DFT-r2SCAN predicts that the (111) surface plane of tetragonal SnAg₂Lu₂ [P4/mbm, tetragonal] (remark: perhaps lowered by a distortion) has a surface formation energy of 1.1 J/m2. DFT-r2SCAN gives the (114) surface plane of paramelaconite (Cu₄O₃) (remark: may be polar) a surface formation energy of 1.1 J/m2. DFT-r2SCAN predicts that the (001) surface plane of orthorhombic SnMg₃Cs₂P₄ [Ibam, orthorhombic] (remark: may be polar) has a surface formation energy of 0.8 J/m2. r²SCAN+rVV10 gives the (010) surface plane of monoclinic NbBa₂N₃ [C2/c, monoclinic] a surface formation energy of 0.7 J/m2. DFT-r2SCAN gives the (120) surface plane of o-FeLuO₃ a surface formation energy of 1.5 J/m2. DFT-r2SCAN predicts that the (111) surface of LaGdAl4 [F-43m] has a surface formation energy of 1.2 J/m2. DFT-r2SCAN predicts that the (201) surface plane of tetragonal Ga₂BeLa₂O₇ [P4̄2₁m, tetragonal] has a surface formation energy of 1.1 J/m2. r²SCAN+rVV10 gives the (202̄5) surface plane of hexagonal MoZnN₂ [P6₃mc, hexagonal] a surface formation energy of 2.6 J/m2.